Computed values

1. In$_{2}$CuAgS$_{2}$Te$_{2}$ (space group C2): GGA-PBEsol cell volume per atom 26.4 Å^3/atom